Crystal & Symmetry & Functional & Drude plasma frequency [eV] & r.m.s. Fermi speed [×10⁵ m/s] & Electrical resistivity times electron MFP [×10⁻¹⁶ Ω m²] & Minimum plasma frequency [eV] & max. plasma freq. [eV] & Electrical resistivity times electron mean free path (ρ·λ) for transport along the best axis [×10⁻¹⁶ Ω m²] \\
\hline
monoclinic La3Cu8Ga3 & C2/m & DFT (r2SCAN) & 3.43 & 3.99 & 17.7 & 2.86 & 4.29 & 12.1 \\